Computed values

formula; space group; theory; mean atomic volume [A^3/atom]
Ta2RhNiCu2Al2; P-4m2; PET-OMat-S (machine-learned potential); 14
SnGe5C2; Cmm2, #35; OFR2; 18
Ge9C; R3m, #160; HSE06; 21
AlSF; P3m1; vdW-DF-cx; 19